DFT results

[r2SCAN meta-GGA] AlGa2Ir3 (space group P4/mmm): reflectance at 450 nm = 42 %, reflectance at 550 nm = 45 %, reflectance at 633 nm = 48 %, reflectance at 650 nm = 49 %
[r2SCAN meta-GGA] LaMnNiP2 (space group I-4m2): Mn–P nearest-neighbor distance = 2.32 Å, Ni–P nearest-neighbor distance = 2.32 Å, La–P nearest-neighbor distance = 3.17 Å
[r2SCAN+U] GeNi4O8V (space group I-4m2): K/μ = 2.57, P-wave velocity VP = 7.34 km s⁻¹, transverse wave speed cT = 3.71 km s⁻¹, mean sound velocity vm = 4.16 km s⁻¹, ΘD = 574 K, minimum lattice thermal conductivity = 1.8 W m-1 K-1
[r2SCAN+rVV10] I2N2Sn (space group C2/m): conduction-band mass along the layers = 0.29 mₑ, DOS effective mass md* of the conduction band = 0.88 mₑ, conduction-band effective DOS at 300 K = 2.1e+19 cm⁻³, energy difference between the first and second conduction bands = 0.61 eV, hole eff. mass = 1.7 mₑ, in-plane effective mass of holes = 1.1 mₑ
[r2SCAN+U] spinel In2MnO4: DOS effective mass md* of the conduction band = 0.25 mₑ, conduction-band effective DOS at 300 K = 3.2e+18 cm⁻³, E(next same-spin CB) − E(lowest CB) = 3.57 eV, hole eff. mass = 4.7 mₑ, hole DOS effective mass = 23 mₑ, NV (300 K) = 2.7e+21 cm⁻³
[r2SCAN+rVV10] CuC4ONH7Cl (space group C2/m): number of 2p electrons per carbon atom in filled states = 2.8, centre of gravity of the occupied C 2p states with respect to the top of the valence band = -5.76 eV, number of 2p electrons per oxygen atom in filled states = 4.4, centre of gravity of the occupied O 2p states with respect to the top of the valence band = -7.07 eV, number of 3p electrons per chlorine atom in filled states = 5.7, centre of gravity of the occupied Cl 3p states with respect to the top of the valence band = -2.44 eV
[r2SCAN+rVV10] Br6KLaPu (space group P-31c): E(VB) − E(VB−1) in the spin channel of the valence-band maximum = 0.00 eV
[r2SCAN meta-GGA] Ag2Ir2La5 (space group Cmce): DOS at the Fermi level (SOC included) = 1.02 per eV per atom
[r2SCAN meta-GGA] Sn4As3P (space group P4/mmm): free-carrier plasma energy without interband screening = 8.63 eV, lowest plasmon frequency = 16.12 eV, −Re(ε)/Im(ε) at a wavelength of 633 nm = 0.16, total solar absorptance of an opaque surface = 26 %, fraction of daylight transmitted by a 10-nm-thick film = 9 %, hyperbolic window width = 0.00 eV
[r2SCAN+rVV10] Rb3OF (space group C2/c): zz component of the O electric-field-gradient tensor in its principal axis system = -1.36 ×10²¹ V/m², quadrupole asymmetry parameter for oxygen = 0.74, O NQCC (absolute value) = 0.841 MHz, highest nuclear quadrupole resonance frequency of oxygen = 0.232 MHz
[r2SCAN shifted to the HSE06 gap] HIO6Pb2 (space group P1): principal refractive index at 589 nm (50° from a) = 2.09, refractive index n at 27° from [010] (λ = 589 nm) = 2.13, refractive index at 589 nm at 40° to the c axis = 2.14
[r2SCAN meta-GGA] Ba2Cu3ErO6 (space group P4/mmm): bulk modulus B = 107 GPa